DFT results

[r2SCAN + SOC] triclinic AuN₂Te (P1̄, no. 2), electrons in the conduction band (remark: The undoped crystal's own electrons and holes change the coefficient by 10 μV/K or more up to 10¹⁸ per cm³ at 600 K and up to 10¹⁹ at 900 K, and the second set's often at heavier doping and lower temperature too. Those values hang on the gap, and on giving electrons and holes the same relaxation time. r2SCAN usually makes a gap too narrow. HSE06 gives these bands a gap of 1.13 eV): thermoelectric power at 300 K and a carrier density of 1e+18 cm⁻³ = -626 μV/K, thermoelectric power at 300 K and a carrier density of 1e+19 cm⁻³ = -428 μV/K, thermoelectric power at 300 K and a carrier density of 1e+20 cm⁻³ = -234 μV/K, thermoelectric power at 300 K and a carrier density of 1e+21 cm⁻³ = -71 μV/K
[r2SCAN + SOC] monoclinic Pb₂O(OH)I (C2/m, no. 12), hole-type charge carriers: thermoelectric power at 300 K and a carrier density of 1e+18 cm⁻³ = 640 μV/K, thermoelectric power at 300 K and a carrier density of 1e+19 cm⁻³ = 442 μV/K, thermoelectric power at 300 K and a carrier density of 1e+20 cm⁻³ = 245 μV/K, thermoelectric power at 300 K and a carrier density of 1e+21 cm⁻³ = 71 μV/K
[r2SCAN + SOC] rhombohedral ordered CaSe₀.₅S₀.₅ (R3̄m, no. 166), hole-type charge carriers: thermoelectric power at 300 K and a carrier density of 1e+18 cm⁻³ = 450 μV/K, thermoelectric power at 300 K and a carrier density of 1e+19 cm⁻³ = 261 μV/K, thermoelectric power at 300 K and a carrier density of 1e+20 cm⁻³ = 122 μV/K, thermoelectric power at 300 K and a carrier density of 1e+21 cm⁻³ = 41 μV/K
[HSE06 + SOC] cubic La₃Au₃Sb₄ (I4̄3d, no. 220), hole-type charge carriers: thermoelectric power at 300 K and a carrier density of 1e+18 cm⁻³ = 566 μV/K, thermoelectric power at 300 K and a carrier density of 1e+19 cm⁻³ = 368 μV/K, thermoelectric power at 300 K and a carrier density of 1e+20 cm⁻³ = 183 μV/K, thermoelectric power at 300 K and a carrier density of 1e+21 cm⁻³ = 64 μV/K